{"formula": "ordered Sc₀.₁₂₅Al₀.₈₇₅N", "sg": "Cm, #8", "case": "oxygen substitutional on nitrogen, an ordered alloy, on the 2a site with 3 Al + 1 Sc neighbours at a mean 1.92 Å", "xc": "r²SCAN with HSE06 band edges", "remark": "a further charge may be stable; this method missed its lab check", "max. stable charge state q [e]": 1, "lowest stable defect charge state [e]": 0.00}
{"formula": "zinc-blende AlP", "sg": "F-43m", "case": "B on P's site, charge -2, no free-carrier scattering, 1e20 defects/cm³", "xc": "HSE06 (partly with r²SCAN force constants) + T-matrix and Boltzmann transport", "remark": "the same calculation in r2SCAN missed its lab check on dopants that give free carriers; the defect's scattering is probably a little low", "lattice thermal conductivity κ_L at 200 K [W/(m K)]": 131, "lattice thermal conductivity κ_L at 400 K [W/(m K)]": 59.3, "lattice thermal conductivity κ_L at 600 K [W/(m K)]": 38.4}